First-principles data

- K₂SiAs₂(100) (space group Ibam, orthorhombic): r²SCAN γ_surf 0.29 J/m²
- magnesium tin carbide (Mg₃₂SnC₁₅) (space group Im3̄m, cubic): r2SCANh magnetic moment per atom 0.00 Bohr magnetons per atom
- GdAu (space group Cmcm), (010) surface: r²SCAN molecular H₂O adsorption energy (DFT, r2SCAN) -0.91 eV
- LiBeBO₃ (space group P2₁/c, monoclinic): HSE06 computed E_gap 8.19 eV
- platinum thorium telluride (PtTh₄Te₄) (space group P4/mcc, tetragonal): r²SCAN magnetic moment per atom 0.00 Bohr magnetons per atom
- ZnCo3Fe8O16 (space group Cm): r2SCAN+U crystal density 5.27 g/cm^3, energy above the lowest-energy combination of other phases 3 meV/atom
- dolomite-type SrSn(BO₃)₂(101̄4) (space group R3̄, rhombohedral): r²SCAN γ_surf 0.86 J/m²
- Lu2Mo3O12 (space group Pbcn): HSE06 computed E_gap 5.49 eV
- cerium nickel rhodium boride (CeNiRh₂B) (space group P4mm, tetragonal): r²SCAN heat of formation -0.66 eV atom⁻¹
- calcium tin fluoride (Ca₃SnF₂) (space group Cmcm, orthorhombic): the study of doping limits (r2SCAN, against HSE06's band edges) p-type doping limit above the VBM -0.18 eV
- LiNbO3-type PbZnO₃(0001): r2SCAN+rVV10 (remark: may be polar) γ_surf 1.47 J/m²
- barium gallium hydride (BaGaH₅) (space group Pmn2₁, orthorhombic): HSE06 computed lowest direct bandgap 4.52 eV, bandgap calculated with spin–orbit coupling (SOC) 4.17 eV
- BaAg₂SiSe₄ (space group I4̄2m, tetragonal): HSE06 computed E_gap 1.24 eV [experiment: band gap = 1.83 eV (tetragonal)]
- Ag8InGa7Te8S8 (space group P1): HSEsol atomic volume 25.3 Å3/atom
- Ti₂AsTe₂ (space group R3̄m, rhombohedral): r2SCAN+D4 bulk modulus B 40 GPa
- K16Na16GeO3(TeO3)15 (space group P3): HSE06 bandgap calculated with spin–orbit coupling (SOC) 4.72 eV